Simulation summary

The band of the Si-O stretch of OH bonded to Ga and Si (one mode per cell) at the reacting site after the step O-H* + GaMe3 → O-GaMe2* + CH4 on α-cristobalite SiO2(101) with a single-silanol density of 4.9 nm⁻² (slab model with a cell area of 1.6 nm²) was studied in PBEsol (remark: the product may have lower forms), where its mean length of the stretching bonds equals 1.670 Å.